Compound  Space group  System  Functional  Shortest distance between the two N atoms [Å]
In2Sc2Cd2O7N  Cm  near pair  DFT-PBEsol  1.503